Computed values

According to HSE06, AgGa<sub>2</sub>AsTe<sub>2</sub> (space group No. 119) has a calculated bandgap of 0.66 eV. At the PBEsol+D3(BJ) level, Ga<sub>2</sub>PSb (space group No. 122) (remark: doubtful: the result may owe much to the strain of another method's geometry) shows a calculated bandgap of 0.75 eV. When CsH (Fm-3m) is measured, the band gap is 4.4 eV (at zero pressure). At the HSE06 level, CsCl-type CsH (space group No. 221) shows a calculated bandgap of 3.58 eV. According to RS-DDH, Sc<sub>3</sub>Al<sub>2</sub>As<sub>3</sub>Se<sub>3</sub> (space group No. 25) has a calculated bandgap of 2.19 eV.